First-principles data

indium(III) phosphide (InP) (F-43m), P primary knock-on atom (PKA), E_PKA = 17.2 eV, one run, T = 0 K, 144 atoms, CN = 4 (In), initial velocity ≈3° off [110] and 33° off the PKA→bonded neighbor vector, impact parameter b = 0.2 Å to P 4.2 Å ahead by r²SCAN molecular dynamics => kinetic energy of the primary knock-on atom at 38.76 fs 6.70 eV, kinetic energy of the primary knock-on atom at 57.2 fs 4.95 eV, kinetic energy of the primary knock-on atom at 86.97 fs 3.04 eV, kinetic energy of the primary knock-on atom at 131.93 fs 0.57 eV, kinetic energy of the primary knock-on atom at 194.4 fs 0.16 eV, kinetic energy of the primary knock-on atom at 293.54 fs 0.55 eV
gallium(III) phosphide (GaP) (F-43m), Ga primary knock-on atom (PKA), primary knock-on atom with 4 bonds to P, initial kinetic energy 11.9 eV, directed along [0.34 0.92 -1], 49° from head-on with a bonded neighbor, aimed 1.0 Å wide of the Ga atom 3.7 Å ahead, one 144-atom simulation at 0 K by r²SCAN molecular dynamics => kinetic energy of the primary knock-on atom at 6.95 fs 11.21 eV, kinetic energy of the primary knock-on atom at 8.97 fs 10.83 eV, kinetic energy of the primary knock-on atom at 13.13 fs 9.93 eV, kinetic energy of the primary knock-on atom at 17.47 fs 9.02 eV, kinetic energy of the primary knock-on atom at 26.79 fs 7.54 eV, kinetic energy of the primary knock-on atom at 39.83 fs 5.44 eV